Calculated properties

crystal, case, theory, remark, result
CHCHCCCH on Co/Si-terminated CoSi(100) with 16.2 preadsorbed Si atoms per nm², 1.17 nm² of surface per periodic cell, RPBE//rev-vdW-DF2, the same calculation in rev-vdW-DF2 missed its lab check on clean surfaces; the surface itself rearranges; the layer rearranges into a lower form than its reference; an adsorbed state may be short-lived; the layer is metastable, formation energy w.r.t. CH₄(g) + H₂(g) 7.43 eV; weakening of adsorption relative to the clean surface (positive if weaker) -0.43 eV
H2 adsorbed on Mo(110) precovered with 2.9 (CH3)3CN per nm², 1.75 nm² cell, rev-vdW-DF2, this method missed its lab check on clean surfaces; an adsorbed state may be short-lived; it may split as it lands, adsorbate binding energy (negative = attractive) -0.37 eV
clean (111) surface of platinum, "one impact of a neutral 6.8 eV Xe atom, incident angle 45° (0° = normal), undeflected path 1.40 Å from one Pt and 1.12 Å from a second, both in the topmost layer, sample at 0 K", r2SCAN molecular dynamics, "one trajectory, not a mean", "maximum Xe penetration depth (measured from the highest target atom, negative above it) -1.76 Å; projectile–Pt d_min over the whole run 2.28 Å; maximum recoil energy Er,max of Pt slab atoms 0.90 eV"
F atom elimination from TaFCl₂ upon gas-phase electron capture to leave the TaCl₂⁻ anion, -, CCSD(T)//ωB97X-D3(BJ), not checked against measurements; a ground state's spin is unsure, thermochemical reaction threshold ΔE(0 K) 4.80 eV
decomposition step of surface-bound cyclic C(CHCH)CHCHCHCH to cyclic C(CHC)CHCHCHCH plus adsorbed H on Rh(111), -, rev-vdW-DF2, this method missed its lab check, energy barrier for the surface reaction from the adsorbed initial state 0.55 eV
gaseous WF4Cl, name: chlorotetrafluorotungsten, binary-encounter-Bethe (BEB) theory on Hartree-Fock orbitals with an ωB97M-V threshold, not checked against measurements; Hartree-Fock's electronic state may differ from DFT's, total EI cross section (10 eV) 0.0263 Å²; total EI cross section (12 eV) 0.132 Å²; total EI cross section (15 eV) 0.349 Å²; total EI cross section (20 eV) 1.47 Å²; total EI cross section (30 eV) 4.54 Å²; total EI cross section (50 eV) 7.83 Å²
a-SiO₂ (4.1 OH/nm²), "RuO4 adsorbed on a full inhibitor layer of butyl(dimethylamino)dimethylsilane (bound by SiMe2(nBu)(NMe2) + H* → SiC6H15* + C2H7N; 2.1 per nm²), cell footprint 1.45 nm²", transition-state theory on optB88-vdW//r2SCAN+rVV10, not checked against measurements; one patch of a glass that a learned potential made; the slab has a lower form; with estimated vibrations, Arrhenius activation energy of molecular desorption at 250 °C 0.57 eV; decadic logarithm of the molecular desorption rate constant in s⁻¹ at 150 °C 8.6; decadic logarithm of the molecular desorption rate constant in s⁻¹ at 250 °C 9.9; decadic logarithm of the molecular desorption rate constant in s⁻¹ at 350 °C 10.8
gaseous MoH2Cl3, name: trichlorodihydridomolybdenum, binary-encounter-Bethe (BEB) theory on Hartree-Fock orbitals with an ωB97M-V threshold, not checked against measurements; Hartree-Fock's electronic state may differ from DFT's, "k_ion (Maxwellian electrons, kBT = 2 eV) 2.4e-16 m³/s; k_ion (Maxwellian electrons, kBT = 3 eV) 2.3e-15 m³/s; k_ion (Maxwellian electrons, kBT = 5 eV) 1.7e-14 m³/s; k_ion (Maxwellian electrons, kBT = 10 eV) 9.4e-14 m³/s"
a-HfO₂ (6.7 OH/nm²), "reaction Ti(NMe2)4 → Ti(NMe2)3* + NMe2* (Ti(NMe2)4 = tetrakis(dimethylamido)titanium), cell footprint 1.19 nm²", r2SCAN+rVV10, one patch of a glass that a learned potential made, "r(Ti–O) for the bond formed, product structure 2.21 Å; r(N–Hf) for the bond formed, product structure 2.13 Å"
"the aqueous cleavage of the Si-Si bond of SiHF-Si on an edge of a ten-atom cage cut from silicon and capped with H, as on a (100) face (a cluster model of silicon) by OH⁻", "3 further explicit waters, etchant at 1 mol/L, associative path", PBE0-D3(BJ)/SMD//B3LYP-D4, "this method missed its lab check; in ωB97M-V/SMD it lies below a neighboring minimum, so is no barrier from that side", Gibbs energy change at 25 °C on going from the separated reactants to transition state 1 (Si-O formation accompanied by 2 H transfers) 43.6 kJ/mol
solid Cu(C8H5F3NO)2 (C8H5F3NO has SMILES [O-]C(=Cc1ccccn1)C(F)(F)F), "molecular solid, P-1, 2 f.u. per primitive cell", rev-vdW-DF2, "this method missed its lab check on differences between like compounds; melting and decomposition are ignored; this method overstates metal-organics' vapor pressures, on average over tenfold; this functional's sublimation energies depend on the pseudopotentials", log10 vapour pressure (Pa) at 25 °C -5.8; log10 vapour pressure (Pa) at 125 °C 0.3; log10 vapour pressure (Pa) at 175 °C 2.3; log10 vapour pressure (Pa) at 225 °C 3.8; subl. temp. (VP = 1 mmHg) 444 K
amorphous InGaZnO₄ capped with amorphous Al₂O₃, O atom (bonded to 4 Al at 1.85 to 1.98 Å; 4.0 Å from the defect's centre; 1.1 Å into the amorphous Al2O3 from the interface) at an O vacancy (charge +2; 5.1 Å into the amorphous Al2O3 from the interface) in a stack, PBEsol ΔSCF on HSE06 geometries, atoms' shifts narrowly missed their lab check; one small model of the interface; includes a wider rearrangement of the stack; the band offset between the layers probably has the wrong sign, core-hole relaxation contribution to the O 1s chemical shift vs. the defect-free a-InGaZnO₄ interior average 1.32 eV